We ran r²SCAN+SOC on cubic V₇Rh in Im-3m and found that its average volume per atom is 13.2 A^3/atom.
We ran hybrid DFT (HSE06) on cubic AlNbO₄ in F-43m and found that its lowest zone-center optical phonon frequency (negative if imaginary) is 56.65 cm⁻¹.
We ran DFT (r2SCAN) on SrCo2Al3 in P6/mmm and found that its average volume per atom is 16.8 A^3/atom.
When trigonal WMoSi₂C₄ in P3m1 is calculated with WC, the density of electronic states g(E) within roughly 0.2 eV on either side of the Fermi level is 0.401 states/eV per atom.
When monoclinic HgZnS₂ in Cm is calculated with hybrid DFT (HSE06), the theoretical electronic band gap is 1.53 eV.
When tetragonal Cu₃AgCl₄ in I-42m is calculated with RPA@r²SCAN, the ΔH_f is -0.61 eV atom⁻¹.
We ran hybrid DFT (HSE06) on tetragonal Ba₂RuZnN in P4/mmm and found that its average volume per atom is 25.0 A^3/atom.
When tetragonal BaMoO₄ in I4₁/amd is calculated with DFT-PBEsol, the ε_s is 7.6. Measurements on BaMoO4 (I41/a) find a static permittivity of 9.3 (ceramic, microwave frequency).
When BaRh2GaAs in I4mm (+1% biaxial strain in the (100) plane, other dimensions held) is calculated with SevenNet-0 (machine-learned potential) (remark: without LO-TO splitting), the ω_max(Γ) is 221 cm⁻¹.
When tetragonal Mg₂Y₃Sc in P4/mmm is calculated with DFT-PBEsol (remark: without LO-TO splitting), the ω_max(Γ) is 226 cm⁻¹.
When triclinic Zr₂Ta₃Nb₃O₁₂ in P1 is calculated with SevenNet-0 (machine-learned potential), the ΔH_f is -2.63 eV atom⁻¹.
We ran rVV10 on monoclinic GeFBr in C2/m and found that its theoretical electronic band gap is 2.49 eV.
When rhombohedral CaIrGaMg in R3m is calculated with PET-OMAD-S (machine-learned potential), the single-crystal elastic constant C44 is 13.45 GPa, the Poisson's ratio (Voigt–Reuss–Hill average) is 0.335, the polycrystalline longitudinal elastic wave velocity v_l is 3.329 km s⁻¹, the polycrystalline shear wave velocity is 1.659 km s⁻¹ and the elastic-constant Debye temperature T_D is 198.1 K.
When orthorhombic Co₂TaAl₃ in Cmmm is calculated with RPA@r²SCAN, the ΔH_f is -0.22 eV atom⁻¹.
We ran DFT (r2SCAN) on CsRbV2N4 in F-43m (+2% uniaxial strain along [110]) and found that its E_strained − E_unstrained is 2.790 meV atom⁻¹ and its applied uniaxial stress (σ > 0 for tension) is 2.542 GPa.
We ran BEEF-vdW on In5NAs3Sb in R3m (at 0.5 GPa) and found that its theoretical electronic band gap is 0.00 eV.